First-principles data

a calculation of effective masses (r2SCAN on HSE06's structure, without spin-orbit coupling) run on ordered CdSe0.25S0.75 (R3m, rhombohedral) finished: magnitude of the exchange splitting of the conduction band edge = 0.00 eV, energy of the next band above the CBM at the same k-point, relative to the CBM = 1.58 eV, minimum energy spacing between the highest and second-highest valence bands near the band edge = 0.00 eV, hole effective mass in the lightest direction = 0.71 m₀, effective hole mass m_h* along the direction of largest mass = 31.83 m₀, depth of the highest opposite-spin valence state below the valence band maximum = 0.00 eV
DFT (r2SCAN) run on Cs3FeO3 (P2_1/c, monoclinic) finished: bulk modulus = 28 GPa